Computed values

crystal, space group, system, theory, minimum optical phonon frequency ω_min at the Γ point (imaginary modes negative) [1/cm], average κ_L at room temperature [W m-1 K-1], lattice thermal conductivity perpendicular to the c axis at room temperature [W m-1 K-1], average κ_L at room temperature (isotopically pure) [W m-1 K-1]
ZnMg6O7, "I4/mmm, no. 139", "(110) biaxial strain, ε = +0.8%", GGA-PBEsol, 107.3, 18.80, 22.19, 19.70